DFT results

compound, space group, system, method, remark, result
"fluorinated monoclinic ZrO2(-111), with 18.0 F per nm²", -, "ligand transfer F* + SiCl4 → Cl* + SiFCl3, which hands Cl to a top Zr atom (originally bonded to 5 F and 3 O; already with 2 Cl in place of as many F), 1.33 nm² cell", RPBE//r2SCAN+rVV10, "not checked against measurements; the starting surface has a lower form; the surface is metastable, as it has a lower form", "binding energy of the reactant on the surface before reaction (negative if bound) 0.35 eV; ΔE_rxn (separated reactants → separated products) 0.60 eV; reaction energy from the separated reactants to the adsorbed products, before desorption 1.35 eV; desorption energy of the volatile product -0.75 eV"
heavily doped AlP (F-43m) with 3.12% substitution of P by C ([C] = 7.6×10²⁰ cm⁻³), -, "periodically doped with neutral impurities, r2SCAN cell parameters from before doping", r2SCAN meta-GGA, not checked against measurements, mean lattice strain Δa/a on cell relaxation -0.533 %; doping-induced linear strain coefficient β (ε = βN) -7.01 Å^3; calculated bandgap variation arising from impurity-induced lattice strain alone -0.029 eV
CH3CH2CH3 on the mixed cobalt/silicon-terminated CoSi2 (110) surface, -, -, r2SCAN+rVV10//rev-vdW-DF2, the same calculation in rev-vdW-DF2 missed its lab check on binding energies, "ΔG of adsorption at 200 °C and a pressure of 10 Pa, harmonic adsorbate model 0.66 eV; ΔG of adsorption at 300 °C and a pressure of 10 Pa, harmonic adsorbate model 0.88 eV; ΔG of adsorption at 400 °C and a pressure of 10 Pa, harmonic adsorbate model 1.09 eV"
β-Si3N4(0001) with 6.0 NH2 and 6.0 NH per nm², -, "etch step (*N)SiF3 + H(g) → *N• + SiHF3(g) (H• breaking the last Si-N back bond, from the Si side; once the site has reacted with 2 HF), 1.50 nm² cell", r2SCAN+rVV10, the saddle covers only a later part of the step; so low a frequency is only rough, lower bound on the imaginary frequency of the transition state 94 cm⁻¹
amorphous In-Ga-O with In:Ga = 1:5, -, "O atom (bonded to 2 In and 1 Ga; 3.18 Å from the defect) at an O vacancy holding one H (charge +1; as H on metal; the missing O was bonded to 1 In and 2 Ga; nearest metals Ga at 2.0 Å, In at 2.1 Å, Ga at 3.0 Å, Ga at 3.1 Å and Ga at 3.6 Å)", r2SCAN meta-GGA, such values missed their lab check; a learned potential made the glass, NQCC C_Q for ¹⁷O -3.80 MHz; electric field gradient asymmetry parameter 0.29
polar orthorhombic (Pca21) ZrO2 with Zn on 3.12% of the cation sites and compensating vacancies on 1.56% of the O sites, -, "Zr31ZnO63 SQS (one configuration), (001) film strained biaxially by -2%, collective polarization reversal, anions crossing the cation planes, Pbcm-mediated", r2SCAN meta-GGA, not checked against measurements, "activation barrier for ferroelectric switching 122.5 meV per formula unit; energy offset of the reversed-polarization state from the starting state, without dopant migration 0.0 meV per formula unit; half the switched polarization along c 64.6 μC/cm2"
InGaZnO4 (R3m) with P on 11.1% of the Ga sites (1.4×10²¹ cm⁻³), -, "crystal with Ga and Zn in separate layers, periodic array of neutral dopants, at the undoped r2SCAN lattice, site symmetry m, no spin-orbit coupling", TASK on r2SCAN geometries, "not checked against measurements; another form is close in energy, and other methods may prefer it", band velocity at E_F normalised to the undoped value after correction for band folding by the dopant array 1; spectral weight of the unfolded band at the Fermi surface 94 %; phosphorus admixture in the band at the Fermi energy 1.9 %; wavefunction weight of the undoped band on the replaced atom at k_F 2.2 %
Ge vacancy near the interface of pseudomorphic Ge on Si(001), -, "8.0 Å from interface 1 into the Ge, bonded to 4 Ge atoms", HISS, one site in one model; the same calculation in HSE06 missed its lab check, effective correlation energy U_eff at charge state -1 0.27 eV
Mo(110) (clean), -, "band of the C-H stretch of CH bonded to two C and three Mo (the lower in wavenumber of 2 such; one mode per cell) at the reacting site after the step Pt(MeCp)Me3 → Pt(MeCp)Me2* + Me*, supercell cross-section 1.1 nm²", rev-vdW-DF2, "not checked against measurements; other bonds also changed, which the equation doesn't show; the product may have lower forms", out-of-plane IR intensity per cell 0.0 km/mol
a-InGaZnO4 model prepared by cooling at 270 K/ps, -, "O atom (bonded to 2 In and 2 Zn; to 3 In and 1 Zn without the defect; 2.26 Å from the defect) at an O vacancy with one H 4.6 Å away (charge +1; as H on metal; the missing O was bonded to 1 In and 3 Zn; the metals nearest to the vacant site are Zn at 1.9 Å, Zn at 2.3 Å, In at 2.6 Å, Zn at 2.9 Å and Ga at 3.2 Å)", r2SCAN meta-GGA, "not checked against measurements; a learned potential made the glass; includes a lasting rearrangement of the glass; without the cell's charged background, about 0.2 eV higher per unit of positive charge; with the core hole its sign may differ", "initial-state ΔBE(O 1s) vs. the O mean in the defect-free film 0.49 eV; ΔE_B(O 1s, initial state) with respect to the same site in the defect-free cell 0.60 eV"
reaction Ir(EtCp)(cod)* → Ir(cyclo[C(CH2CH2)CHCHCHCH])(cod)* + H* on Ir(100), -, "cod: 1,5-cyclooctadiene", RPBE//rev-vdW-DF2, -, E_TS relative to the gas-phase reactant 0.97 eV
monoclinic HfO2, P2_1/c, "H interstitial complexed with Hf-site W (H_i–W_Hf), charge +1, spin 1, about C1 symmetry, nucleus: O with 1 W at 2.01 Å and 2 Hf at 2.07 to 2.16 Å, 2.01 Å from the atom with the most spin", PBEsol on HSE06 geometries, -, "isotropic hyperfine parameter a for ¹⁷O 0.65 MHz; axial component of the ¹⁷O hyperfine tensor, (A∥ − A_iso)/2 -2.73 MHz; oxygen-17 quadrupole coupling constant (QCC) -2.06 MHz; ∫(ρ↑ − ρ↓) dV over the atom's Voronoi cell 0.076 electrons"
amorphous In-Ga-O with In:Ga = 1:2, -, "H atom (of a hydroxyl; nearest O at 0.973 and 2.42 Å; its O has Ga at 2.01 Å (which has 5 O), In at 2.20 Å (6 O)) at interstitial H (charge -1; as a hydroxyl; nearest metals Ga at 2.4 Å, Ga at 2.6 Å, In at 2.7 Å, Ga at 2.9 Å and In at 2.9 Å)", LAK on r2SCAN geometries, "such values missed their lab check, which had only other elements; a learned potential made the glass; metals trap two of the electrons, and in HSE06 such forms are almost never as stable as charge +1; includes a lasting rearrangement of the glass", C_Q(²H) 0.277 MHz; electric field gradient asymmetry parameter 0.02
the reaction CH3NCH2* → CH3NCH* + H* on Al-terminated Ni2Al3(10-11), -, -, harmonic transition-state theory on optB88-vdW//rev-vdW-DF2, the same calculation in rev-vdW-DF2 missed its lab check on barriers, log10 of the rate constant of the forward reaction in s⁻¹ at 200 °C 7.7; log10 of the rate constant of the forward reaction in s⁻¹ at 300 °C 8.8; log10 of the rate constant of the forward reaction in s⁻¹ at 400 °C 9.5; log10 of the backward rate constant in site⁻¹ s⁻¹ at 300 °C and unit coverages 6.1; log10 of the reactive uptake coefficient per gas-surface collision at T = 300 °C 0.0
"amorphous multicomponent oxide with In, Ga and Zn cations in a mole ratio of 1:3:6", -, "H atom (of a hydroxyl; nearest O at 0.971 and 2.50 Å; its O has Zn at 1.99 Å (which has 4 O), Zn at 2.01 Å (4 O), Zn at 2.04 Å (4 O)) at interstitial H (charge +1; as a hydroxyl; nearest metals Zn at 2.5 Å, Zn at 2.5 Å, Zn at 2.6 Å, Ga at 3.1 Å and In at 3.6 Å)", r2SCAN meta-GGA, "such values missed their lab check, which had only other elements; a learned potential made the glass; includes a lasting rearrangement of the glass", C_Q(²H) 0.283 MHz; electric field gradient asymmetry parameter 0.03
amorphous In-Ga-Zn oxide (In:Ga:Zn = 3:1:1), -, "O atom (neighbours Ga at 1.85 Å (which has 4 O), In at 2.11 Å (6 O), In at 2.19 Å (4 O); 2.78 Å from the defect) at interstitial H (charge -1; as H on metal; nearest metals In at 1.8 Å, In at 1.9 Å, In at 3.1 Å, In at 3.3 Å and Ga at 3.4 Å)", r2SCAN meta-GGA, "not checked against measurements; a learned potential made the glass; usually not the lowest form at this charge; without the cell's charged background, about 0.2 eV higher per unit of positive charge; with the core hole its sign may differ", "initial-state ΔBE(O 1s) vs. the O mean in the defect-free film -0.28 eV; ΔE_B(O 1s, initial state) with respect to the same site in the defect-free cell -0.50 eV"
"Cl_i defect in amorphous In-Ga-Zn oxide, cation ratio In:Ga:Zn = 1:2:1", -, "site where it sits as a chloride ion in charge state -1, Cl bonded to two In atoms at 2.56 and 2.68 Å, E_F at the CBM, relative to ½Cl2", HSE06 (relaxed in HSE06), a learned potential made the glass; not checked against measurements; one site in one model, formation energy of the defect in the -1 charge state -1.33 eV
hexagonal La2O3, P-3m1, Ti on La's site, DD-RSH-CAM, less sure for a partly filled d or f shell; r2SCAN misplaces the host's 4f levels; a charge may not be stable; an unsure finite-size correction; the host's gap may be too wide; this method missed its lab check, trap depth E_c − E_t (-4/-5) 0.21 eV
excess Mo atom in non-crystalline Ta3N5, -, "q = +4, midgap Fermi level, mean over the most stable site in each supercell", DD-PBE0 on r2SCAN geometries, not checked against measurements; a learned potential made the glass, solution energy relative to a free Mo atom -8.21 eV
AuAl2, Fm-3m, V_Al–B complex, r2SCAN meta-GGA, "not checked against measurements; the lowest interstitial has a host atom off its site, which may take a high barrier to reach", log10 of the vacancy-to-host-atom ratio at which half of the boron is trapped at 100 °C -30.4; log10 of the vacancy-to-host-atom ratio at which half of the boron is trapped at 400 °C -17.0; log10 of the vacancy-to-host-atom ratio at which half of the boron is trapped at 800 °C -10.7
"hydroxylated wurtzite ZnO(0001), with 5.6 bridging OH per nm²", -, "surface O atom (bonded to Zn, and to Si of the adsorbate; accepting an H bond from O; 0.6 Å above the adsorbate-free surface's top heavy atom) beside reacted SiH3(NiPr2) (split into C6H16NSi (on O) and H (on Zn)), coverage 0.92 per nm²", r2SCAN ΔSCF on r2SCAN+rVV10 geometries, "its lab check passed, but had no case like this; the slab has an unscreened polarization field; the slab's own field lowers the top's lines by roughly 0.2 eV against the substrate's; other products may be lower", "E_B(O 1s) (adsorbate-free surface E_vac = 0, calibrated to one experimental line) 533.81 eV; ΔE_B(O 1s) relative to the substrate line 0.54 eV; initial-state part of BE(O 1s) − BE(substrate O 1s) -0.28 eV"
Ti at the Σ5 (310)[001] symmetric tilt grain boundary in bcc W, -, "substituting for W 2.1 Å from the boundary plane, one solute atom per 0.79 nm²", r2SCAN meta-GGA, this method missed its lab check, "solute segregation energy, referenced to a substitutional site in bulk W (negative values favour segregation) 0.26 eV"
oxygen vacancy (V_O) in amorphous indium gallium zinc oxide with In:Ga:Zn = 3:2:1, -, "number of atoms: 174, sample index: 1", HSE06 (relaxed in HSE06) + transition-state theory with r2SCAN prefactors, a learned potential made the glass; not checked against measurements, "lg(D / cm² s⁻¹) at 100 °C, Fermi level at E_C, with trapping at charge 0 -20.1"
16-formula-unit rock-salt MgO supercell with 2 Ga_Mg and 1 V_Mg, -, "zero-stress geometry in I4/mmm, lowest-energy atomic arrangement found, axes chosen so that a_pc ≤ b_pc ≤ c_pc", PBEsol on r2SCAN+rVV10 geometries, not checked against measurements, "mean Born dynamical charge of oxygen in the a direction -1.97 e; average Z*_bb(O) -1.97 e; avg. O Born effective charge (BEC, cc component) -2.01 e"